compound & space group & case & theory & remark & result & measured \\
\hline
Si & - & (Vac$_{\mathrm{Si}}$ + N$_{\mathrm{Si}}$) complex, global-minimum configuration found for each charge state & DFT-HSE06 & - & lowest diagonal component of the elastic dipole tensor in its principal axes, for charge state +1 and a Fermi level at the valence band edge (positive if it swells the crystal) -26.9 eV; intermediate principal double-force moment of the defect (elastic dipole, positive = expansive), charge +1, Fermi level at the top of the valence band -26.9 eV; maximum principal elastic dipole, charge +1, E$_{F}$ − E$_{VBM}$ = 0 (positive for expansion) 1.3 eV & - \\
anatase TiO$_{2}$ & I4$_{1}$/amd & As$_{\mathrm{i}}$ & DFT-HSE06 & this charge state isn't settled & nearest-neighbor As-O distance (charge state +5) 1.71 angstrom; nearest-neighbor As-O distance (charge state +3) 1.79 angstrom & - \\
a 5-atom Cu cluster on bare TaC(100) & - & unreacted with the surface & r2SCAN+rVV10 & this method missed its lab check & energy of the heaped or upright form less the flat-lying form -0.12 eV & - \\
gaseous Zn(SH)2 & - & - & PBE0-D3(BJ) & - & μ 0.92 D; E$_{HOMO}$ -7.58 eV; calculated HOMO/LUMO gap, ΔE$_{H}$-L 6.44 eV; E$_{ZPE}$ 47.1 kJ/mol; S⦵(298 K) 320 J/(mol K); calculated harmonic wavenumber of the strongest IR absorption band 475 cm⁻¹ & - \\
a-SiBCN containing 8 at.% H (Si$_{28}$B$_{24}$N$_{54}$C$_{8}$H$_{10}$ cell) & - & reaction B-C + H2 → B-H + H-C of one molecule with one B-C bond, minimum over the sampled bonds of this type & r2SCAN on r2SCAN+rVV10 geometries & barely checked against measurements; the glass is a bond-switching model; this glass's gap and easiest reactions may be those of defects; probably about 0.2 eV too low, to judge by coupled cluster on molecules & relative TS energy ΔE$_{TS}$ (w.r.t. the gas-phase reactant and guest-free glass) 0.55 eV & - \\
NH$_{2}$/NH$_{3}$-terminated AlN(0001), with NH$_{2}$ on 3/4 and NH$_{3}$ on 1/4 of the topmost Al atoms & - & reaction Hacac → C5H7O2* + H* (Hacac = acetylacetone (enol)), 1.00 nm² periodic slab, gas held at 10 Pa & transition-state theory on rev-vdW-DF2//r2SCAN+rVV10 & this method missed its lab check on sticking probabilities; from a constrained structure, not a true saddle; the polar slab has an unscreened field; with estimated vibrations & Arrhenius activation energy at 250 °C, relative to the adsorbed state 0.66 eV; log10 of the rate constant from the adsorbed state in s⁻¹ at 250 °C 6.5; log10 of the backward rate constant (s⁻¹) at 250 °C 7.3; log10 of forward reaction events per site per second at 250 °C, disregarding the reverse reaction -1.9 & - \\
one Li atom on free-standing monolayer h-BN with a single B vacancy, at 6% biaxial tension & - & - & HSE06+rVV10 on r2SCAN+rVV10 geometries & the same calculation in r2SCAN+rVV10 missed its lab check & −ΔE$_{ads}$ at the most stable site, relative to the free atom 4.68 eV; transition-state energy for penetration relative to the free atom -4.13 eV; relative energy of the deepest site (zero: adatom on pristine sheet) -4.52 eV; energy at the through-sheet saddle point with respect to an adatom on the defect-free sheet -3.97 eV & - \\
an isolated pair of neutral S and Mn atoms & - & lowest electronic state found, head-on collision, by centre-of-mass energy & scalar-relativistic LDA & not checked against measurements & classical turning point at 1 eV 1.508 angstrom; classical turning point at 3 eV 1.455 angstrom; classical turning point at 10 eV 1.325 angstrom; classical turning point at 30 eV 1.134 angstrom; classical turning point at 100 eV 0.888 angstrom; classical turning point at 300 eV 0.687 angstrom & - \\
clean Cu(111) & - & reaction [C4H9N]H* + RuO4 → [C4H9N]ORuO2(OH)* at a full inhibitor layer of butylamine (bound by BuNH2 → C4H10N* + ½ H2; 6.1 per nm²), 1.48 nm² periodic slab, gas held at 10 Pa & transition-state theory on r2SCAN+rVV10 & not checked against measurements; an unconfirmed saddle; the adsorbed precursor is ionized, so this holds only at about one per cell; with estimated vibrations & Arrhenius activation energy at 250 °C, relative to the adsorbed state 1.25 eV; log10 A (s⁻¹), reaction from the adsorbed state, 250 °C 12.3; log10 of the rate constant from the adsorbed state in s⁻¹ at 250 °C 0.3 & - \\
TaSi$_{2}$ & P6$_{4}$22 & (11-21) face, outer planes as cut: TaSi2/Si/TaSi/Si at depths of 0.0/0.3/0.4/1.8 Å & r2SCAN+rVV10//rev-vdW-DF2 & not checked against measurements & WF 4.4 eV & TaSi2 (P6222): work function 4.71 eV (298 K) \\
AlMe3 adsorbed on 4H-SiC(000-1), with one H on each top C atom & - & non-dissociative adsorption, θ = 1.02 nm⁻² & r2SCAN+rVV10 & not checked against measurements; counts from the monomer, though the vapour can be largely dimers & E$_{ad}$ (negative values indicate attraction to the surface) -0.45 eV & - \\
cadmium–iodine neutral-atom pair in isolation & - & lowest electronic state found, unrestricted calculation & scalar-relativistic r2SCAN & - & 2M_S at R = 0.35 Å 1; 2M_S at R = 0.4 Å 1; 2M_S at R = 0.45 Å 1; 2M_S at R = 0.5 Å 1; 2M_S at R = 0.6 Å 3; 2M_S at R = 0.7 Å 3 & - \\
the reactant complex of the gas-phase oxidative addition Rh(Me-amd)(CO) + NH3 → RhH(Me-amd)(NH2)(CO) & - & singlet; Me-amd: N,N'-dimethylacetamidinate & ωB97X-D3(BJ) & - & entropy change from the isolated reactants at 298 K and 1 bar -143.7 J/(mol K); total Hirshfeld charge of the reactant 1 fragment -0.23 e & - \\
amorphous InGaZnO4 of low density (5.53 g/cm³) & - & Ga atom (bonded to 4 O at 1.83 to 1.96 Å), defect-free, quenched sample 8 & DFT-r2SCAN & such values missed their lab check; a learned potential made the glass & ⁷¹Ga C_Q 22.2 MHz; electric field gradient asymmetry parameter 0.77 & - \\
beryllium-doped ZrO$_{2}$, monoclinic P21/c polymorph, 3.12% cation-site substitution, 1.56% of O sites vacant as compensation & - & in-plane cell vectors of the polar phase's (001) plane scaled by 0% biaxial strain, own orientation of lowest energy, one special quasi-random Zr$_{31}$BeO$_{63}$ cell & HSE06 on r2SCAN+rVV10 geometries & not checked against measurements & calculated bandgap energy (counting any defect levels) 5.1 eV & - \\
gas-phase EI fragmentation pathway TiO(OH)$_{2}$ + e⁻ → Ti(OH)$_{2}$ + O⁺ + 2e⁻ & - & - & B2GP-PLYP-D3(BJ)//ωB97X-D3(BJ) & not checked against measurements & minimum energy thermochemically required for the reaction at 0 K 20.65 eV & - \\
hydrogen-covered Si(001)-(2×1) surface, apart from the reaction site, with one germanium atom directly underneath that site & - & reaction Ge2H6(g) → GeH3* + GeH3* (dissociative adsorption) at the two atoms of one dimer (bare Si and bare Si), periodic surface cell, 2.36 nm² & RPBE//r2SCAN+rVV10 & not checked against measurements & adsorption energy before reaction (negative if bound) 0.21 eV; energy change on going from the separated reactants to the product -1.85 eV & - \\
surface dissociation step HCO* + * → CO* + H* on Al/Co-terminated CoAl(110) & - & - & harmonic transition-state theory on RPBE//rev-vdW-DF2 & the saddle is mainly another motion than the bond's breaking & log10 of the rate constant of the forward reaction in s⁻¹ at 200 °C 7.9; log10 of the rate constant of the forward reaction in s⁻¹ at 300 °C 8.9; log10 of the rate constant of the forward reaction in s⁻¹ at 400 °C 9.5; lg(k$_{rev}$/s⁻¹) at 300 °C, site-normalised, unit coverages -5.3 & - \\
gas-phase reaction AlCl → Al + Cl & - & - & CCSD(T)//PBE0-D3(BJ) & not checked against measurements & bond-breaking enthalpy at 298 K 496.8 kJ/mol & - \\
the (20-21)[1-210] symmetric tilt grain boundary in hcp Os & - & - & DFT-r2SCAN & - & closest Os-Os approach 2.41 angstrom & - \\
reaction Mo(N(CH3)2)4* + H* → Mo(N(CH3)2)3* + HN(CH3)2* on Mo(110) & - & - & optB88-vdW//rev-vdW-DF2 & this method puts whole depositions too far uphill & ΔE of reaction with adsorbates at infinite separation -0.86 eV & - \\
α-cristobalite SiO2(101) with 4.9 single silanols per nm² & - & etch step (*CH2)(*O)2SiF + HF(g) + H2O(g) → (*CH2)(*O)SiF2 + *OH + H2O(g) (HF breaking the Si-O back bond, with H2O as the proton's relay; CH2 in place of one of the site's O neighbours), 1.63 nm² cell & HSE06-D3(BJ)//r2SCAN+rVV10 with a CCSD(T) cluster correction & r2SCAN+rVV10 missed its lab check on barriers; a better way to the gas may need less & overall energy barrier (largest increase from any state to a subsequent one, including desorption) 1.59 eV & - \\
the gas-phase ion-pair formation e⁻ + GeHMeCl → GeMeCl⁺ + H⁻ + e⁻ & - & - & B2GP-PLYP-D3(BJ)//ωB97X-D3(BJ) & not checked against measurements & minimum energy thermochemically required for the reaction at 0 K 10.02 eV & - \\
low-k organosilicate glass (SiCOH) with a 2:3 CH3:Si ratio (Si$_{27}$C$_{18}$O$_{45}$H$_{54}$ supercell) & - & reaction Si-O + HCl → Si-Cl + H-O of one molecule with one Si-O bond, for one reaction site picked to give a low-energy product, where O joining 2 Si at 140° is displaced from Si bonded to 3 O and 1 C, breaking a 1.64 Å bond & r2SCAN on r2SCAN+rVV10 geometries & barely checked against measurements; the glass is a bond-switching model; probably about 0.2 eV too low, to judge by coupled cluster on molecules & relative TS energy ΔE$_{TS}$ (w.r.t. the gas-phase reactant and guest-free glass) 1.23 eV; activation energy E$_{a}$ from the lowest-energy pre-reaction state at the bond 1.20 eV & - \\